PET-OMat-S (machine-learned potential) run on ZrNb2CN2 [Imm2, #44] finished: shear modulus (Hill average) = 138.0 GPa, Young's modulus (Hill average) = 353.0 GPa, Poisson's ratio (Hill average) = 0.279, longitudinal speed of sound in a polycrystal = 7.713 km/s, transverse speed of sound in a polycrystal = 4.274 km/s, elastic Debye temperature = 626.0 K
PET-OMAD-S (machine-learned potential) run on TaMo [Cmmm] finished: shear modulus (Hill average) = 61.20 GPa, Young's modulus (Hill average) = 167.9 GPa, Poisson's ratio (Hill average) = 0.372, longitudinal speed of sound in a polycrystal = 4.621 km/s, transverse speed of sound in a polycrystal = 2.087 km/s, elastic Debye temperature = 276.0 K
SevenNet-l3i5 (machine-learned potential) run on Ce2Co2Si5Ge [Amm2, #38] finished: shear modulus (Hill average) = 45.18 GPa, Young's modulus (Hill average) = 121.0 GPa, highest zone-centre vibration of the computed cell = 438.1 cm⁻¹, energy of mixing from CeCoGe3 and CeCoSi3 in the I4mm structure = -4.107 meV/atom, Poisson's ratio (Hill average) = 0.339, longitudinal speed of sound in a polycrystal = 5.473 km/s
PET-OMAD-S (machine-learned potential) run on Cs2PdTe2 [Immm] finished: shear modulus (Hill average) = 7.41 GPa, Young's modulus (Hill average) = 19.92 GPa, Poisson's ratio (Hill average) = 0.343, longitudinal speed of sound in a polycrystal = 2.353 km/s, transverse speed of sound in a polycrystal = 1.149 km/s, elastic Debye temperature = 115.2 K
MACE-MPA-0 (machine-learned potential) run on LaSc2In [P4/mmm, #123] finished: shear modulus (Hill average) = 22.48 GPa, Young's modulus (Hill average) = 57.48 GPa, elastic constant C11 = 72.95 GPa, elastic constant C12 = 25.93 GPa, elastic constant C13 = 39.19 GPa, elastic constant C33 = 43.39 GPa
SevenNet-0 (machine-learned potential) run on V3Rh2Pt [P4/mmm, #123] finished: shear modulus (Hill average) = 47.26 GPa, Young's modulus (Hill average) = 133.0 GPa, elastic constant C11 = 322.7 GPa, elastic constant C12 = 165.9 GPa, elastic constant C13 = 220.2 GPa, elastic constant C33 = 309.9 GPa
PET-OMAD-S (machine-learned potential) run on SrS2 [I4/mcm] finished: shear modulus (Hill average) = 29.62 GPa, Young's modulus (Hill average) = 74.51 GPa, elastic constant C11 = 81.44 GPa, elastic constant C12 = 49.09 GPa, elastic constant C13 = 27.90 GPa, elastic constant C33 = 89.36 GPa
PET-OMat-S (machine-learned potential) run on Hg2Zn5S5Te2 [R3m, #160] finished: shear modulus (Hill average) = 22.26 GPa, Young's modulus (Hill average) = 58.49 GPa, elastic constant C11 = 80.54 GPa, elastic constant C12 = 39.23 GPa, elastic constant C13 = 32.74 GPa, elastic constant C33 = 102.3 GPa
PET-OMat-S (machine-learned potential) run on MgRhPtAl [F-43m, #216] finished: shear modulus (Hill average) = 52.57 GPa, Young's modulus (Hill average) = 141.7 GPa, elastic constant C11 = 186.7 GPa, elastic constant C12 = 138.5 GPa, elastic constant C44 = 88.00 GPa, Poisson's ratio (Hill average) = 0.347
PET-OMAD-S+D3(BJ) (machine-learned potential) run on Hg2Zn3SeTe4 [R3m] finished: shear modulus (Hill average) = 16.58 GPa, Young's modulus (Hill average) = 44.95 GPa, elastic constant C11 = 77.96 GPa, elastic constant C12 = 39.14 GPa, elastic constant C13 = 35.89 GPa, elastic constant C33 = 90.26 GPa
EAM (force field) run on Co5PtCu6 [P-62m, #189] finished: shear modulus (Hill average) = 57.69 GPa, Young's modulus (Hill average) = 154.2 GPa, highest zone-centre vibration of the computed cell = 285.1 cm⁻¹, energy of mixing from CoCu and PtCu in the P63/mmc structure = -20.43 meV/atom, Poisson's ratio (Hill average) = 0.336, longitudinal speed of sound in a polycrystal = 4.746 km/s
PET-OMat-S (machine-learned potential) run on Cs3LaY2S6 [Cm, #8] finished: shear modulus (Hill average) = 20.34 GPa, Young's modulus (Hill average) = 51.81 GPa, Poisson's ratio (Hill average) = 0.274, longitudinal speed of sound in a polycrystal = 3.992 km/s, transverse speed of sound in a polycrystal = 2.229 km/s, elastic Debye temperature = 236.0 K
PET-OMAD-S (machine-learned potential) run on InAl2P2N [P3m1, #156] finished: shear modulus (Hill average) = 42.06 GPa, Young's modulus (Hill average) = 109.7 GPa, elastic constant C11 = 159.6 GPa, elastic constant C12 = 61.43 GPa, elastic constant C13 = 54.26 GPa, elastic constant C33 = 179.8 GPa
DFT-PBEsol run on BaMgIn2 [Fm-3m, #225] finished: shear modulus (Hill average) = 6.26 GPa, Young's modulus (Hill average) = 17.72 GPa, elastic constant C11 = 53.97 GPa, elastic constant C12 = 25.90 GPa, elastic constant C44 = 3.39 GPa, Poisson's ratio (Hill average) = 0.416
PET-OMAD-S (machine-learned potential) run on Mg2Cd2STe3 [Cm] finished: shear modulus (Hill average) = 13.15 GPa, Young's modulus (Hill average) = 35.61 GPa, Poisson's ratio (Hill average) = 0.354, longitudinal speed of sound in a polycrystal = 3.545 km/s, transverse speed of sound in a polycrystal = 1.687 km/s, elastic Debye temperature = 180.0 K
DFT-PBEsol run on BaSr5Ga6 [Cm, #8] finished: shear modulus (Hill average) = 15.17 GPa, Young's modulus (Hill average) = 37.96 GPa, highest zone-centre vibration of the computed cell = 230.4 cm⁻¹, energy of mixing from BaGa and SrGa in the R-3m structure = 1.721 meV/atom, Poisson's ratio (Hill average) = 0.252, longitudinal speed of sound in a polycrystal = 3.343 km/s
MACE-MPA-0+D3(BJ) (machine-learned potential) run on Mg2GeO4 [Cmc21, #36] finished: shear modulus (Hill average) = 76.52 GPa, Young's modulus (Hill average) = 197.8 GPa, Poisson's ratio (Hill average) = 0.292, longitudinal speed of sound in a polycrystal = 7.495 km/s, transverse speed of sound in a polycrystal = 4.062 km/s, elastic Debye temperature = 637.7 K [experiment: Mg2GeO4 (olivine structure, Pnma): longitudinal speed of sound 7.4 km/s (polycrystal, bulk density 3.97 g/cm3), transverse speed of sound 4.16 km/s (polycrystal, bulk density 4.038 g/cm3); Mg2GeO4 (spinel, Fd-3m): shear modulus 110 GPa (single crystal, 298 K)]
MACE-MPA-0 (machine-learned potential) run on HfNi4Au [F-43m] finished: shear modulus (Hill average) = 86.26 GPa, Young's modulus (Hill average) = 226.2 GPa, elastic constant C11 = 301.4 GPa, elastic constant C12 = 149.1 GPa, elastic constant C44 = 93.73 GPa, Poisson's ratio (Hill average) = 0.311
PET-OMAD-S+D3(BJ) (machine-learned potential) run on CsKCa2Sb2 [P4mm, #99] finished: shear modulus (Hill average) = 9.73 GPa, Young's modulus (Hill average) = 25.50 GPa, elastic constant C11 = 42.82 GPa, elastic constant C12 = 9.88 GPa, elastic constant C13 = 15.42 GPa, elastic constant C33 = 34.18 GPa
PET-MAD-S 1.6 (machine-learned potential) run on Rb3KPo2 [P-4m2, #115] finished: shear modulus (Hill average) = 6.60 GPa, Young's modulus (Hill average) = 16.69 GPa, highest zone-centre vibration of the computed cell = 125.7 cm⁻¹, energy of mixing from K2Po and Rb2Po in the Fm-3m structure = 6.626 meV/atom, Poisson's ratio (Hill average) = 0.265, longitudinal speed of sound in a polycrystal = 2.355 km/s
HISS run on MoNiAl2 [P4/mmm] (remark: doubtful: differences from other cells or methods may come from unequal k-meshes, smearings or other settings) finished: shear modulus (Hill average) = 106.4 GPa, Young's modulus (Hill average) = 268.3 GPa, elastic constant C11 = 297.6 GPa, elastic constant C12 = 140.8 GPa, elastic constant C13 = 121.5 GPa, elastic constant C33 = 321.2 GPa
DFT-PBEsol run on SrMn2F6 [P-31m, #162] finished: shear modulus (Hill average) = 21.89 GPa, Young's modulus (Hill average) = 59.12 GPa, elastic constant C11 = 100.5 GPa, elastic constant C12 = 60.09 GPa, elastic constant C13 = 54.57 GPa, elastic constant C33 = 69.80 GPa
GFN1-xTB (tight binding) run on Ga2Al2P3Sb [Cmm2, #35] finished: shear modulus (Hill average) = 32.67 GPa, Young's modulus (Hill average) = 84.74 GPa, highest zone-centre vibration of the computed cell = 376.6 cm⁻¹, Poisson's ratio (Hill average) = 0.297, Vickers hardness (empirical estimate) = 4.933 GPa, longitudinal speed of sound in a polycrystal = 5.530 km/s
MACE-MPA-0 (machine-learned potential) run on ScHf3Ti2 [P-62m] finished: shear modulus (Hill average) = 50.04 GPa, Young's modulus (Hill average) = 130.1 GPa, elastic constant C11 = 178.2 GPa, elastic constant C12 = 79.47 GPa, elastic constant C13 = 67.72 GPa, elastic constant C33 = 186.2 GPa
rev-vdW-DF2 run on AlBNAs [Amm2, #38] finished: shear modulus (Hill average) = 29.96 GPa, Young's modulus (Hill average) = 80.79 GPa, Poisson's ratio (Hill average) = 0.348, longitudinal speed of sound in a polycrystal = 6.353 km/s, transverse speed of sound in a polycrystal = 3.065 km/s
PET-OMat-S (machine-learned potential) run on Ca2MgNBi [P4/mmm, #123] finished: shear modulus (Hill average) = 43.56 GPa, Young's modulus (Hill average) = 104.5 GPa, elastic constant C11 = 110.1 GPa, elastic constant C12 = 19.11 GPa, elastic constant C13 = 40.95 GPa, elastic constant C33 = 100.5 GPa
DFT-PBEsol run on Cd3Hg2STe4 [R3m, #160] finished: shear modulus (Hill average) = 14.01 GPa, Young's modulus (Hill average) = 37.98 GPa, elastic constant C11 = 66.47 GPa, elastic constant C12 = 34.14 GPa, elastic constant C13 = 30.06 GPa, elastic constant C33 = 71.64 GPa
MACE-MPA-0 (machine-learned potential) run on Ba3SrAu2O4I2 [Cm, #8] finished: shear modulus (Hill average) = 11.57 GPa, Young's modulus (Hill average) = 31.66 GPa, highest zone-centre vibration of the computed cell = 526.3 cm⁻¹, energy of mixing from Ba2AuO2I and Sr2AuO2I in the R-3m structure = 5.919 meV/atom, Poisson's ratio (Hill average) = 0.368, longitudinal speed of sound in a polycrystal = 3.083 km/s
PET-OMAD-S (machine-learned potential) run on Zn4AsPN6 [Cm, #8] finished: shear modulus (Hill average) = 86.53 GPa, Young's modulus (Hill average) = 222.3 GPa, highest zone-centre vibration of the computed cell = 934.9 cm⁻¹, energy of mixing from Zn2PN3 and Zn2AsN3 in the Cmc21 structure = 5.524 meV/atom, Poisson's ratio (Hill average) = 0.284, longitudinal speed of sound in a polycrystal = 7.107 km/s
PET-OMat-S (machine-learned potential) run on Nb2PtNi [I4/mmm, #139] finished: shear modulus (Hill average) = 83.39 GPa, Young's modulus (Hill average) = 219.8 GPa, elastic constant C11 = 253.3 GPa, elastic constant C12 = 203.7 GPa, elastic constant C13 = 138.0 GPa, elastic constant C33 = 342.9 GPa
EAM (force field) run on Mo5WCo2 [P-4m2, #115] finished: shear modulus (Hill average) = 99.26 GPa, Young's modulus (Hill average) = 260.0 GPa, highest zone-centre vibration of the computed cell = 361.5 cm⁻¹, energy of mixing from Mo3Co and W3Co in the Pm-3n structure = -2.393 meV/atom, Poisson's ratio (Hill average) = 0.310, longitudinal speed of sound in a polycrystal = 5.836 km/s
DFT-PBEsol run on BeCdSn2As4 [I-4, #82] finished: shear modulus (Hill average) = 31.25 GPa, Young's modulus (Hill average) = 79.96 GPa, elastic constant C11 = 86.93 GPa, elastic constant C12 = 47.03 GPa, elastic constant C13 = 46.06 GPa, elastic constant C33 = 91.62 GPa